gaseous PhCN, name: benzonitrile | binary-encounter-Bethe (BEB) theory on Hartree-Fock orbitals with an ωB97M-V threshold (remark: not checked against measurements) | total ionization cross section at an incident electron energy of 10 eV 0.0402 Å² | total ionization cross section at an incident electron energy of 12 eV 0.626 Å² | total ionization cross section at an incident electron energy of 15 eV 1.76 Å² | total ionization cross section at an incident electron energy of 20 eV 4.57 Å² | total ionization cross section at an incident electron energy of 30 eV 9.13 Å² | total ionization cross section at an incident electron energy of 50 eV 13.3 Å²